compound & space group & case & theory & calculated band gap [eV] & experiment \\
\hline
monoclinic PdS$_2$O$_5$ & C2/c & +1.2% biaxial strain in the (010) plane & r2SCANh & 2.00 & - \\
cubic Pd$_7$Co & Fm-3m & - & HSE06 & 0.00 & - \\
hematite (Fe$_2$O$_3$) & - & - & HSE06 & 2.25 & band gap = 2.2 eV (hematite, direct) \\
PbGe14Si & P3m1 & - & PBEsol & 0.00 & - \\
HCl & Pnma & at 6 GPa & HSE06+D3 & 6.79 & - \\
SrCd3Al2 & P6/mmm & on the lattice of SrAg3Al2 & r2SCAN+SOC & 0.00 & - \\
orthorhombic ReWMoNbSe$_8$ & Pmm2 & - & SCAN & 0.00 & - \\
orthorhombic Ga$_3$Sc$_2$ & Immm & +1.5% biaxial strain in the (100) plane & OFR2 & 0.00 & - \\
orthorhombic Ir$_2$Ta & Cmcm & - & TASK & 0.00 & - \\
hexagonal AgCN & P6mm & - & rev-vdW-DF2 & 1.56 & - \\
LaYScAlO6 & R3 & -0.8% biaxial strain in the (0001) plane & r²SCAN & 5.32 & - \\
Cs2GeClBr3 & Immm & -2% biaxial strain in the (001) plane & r²SCAN & 1.35 & - \\